Calculations on Sc3PN in Cmcm with r2SCAN yield a volume of 16 Å³/atom.

Calculations on Cs2La10Os2Br17 in C2/m with r2SCAN+rVV10 yield a volume of 36 Å³/atom.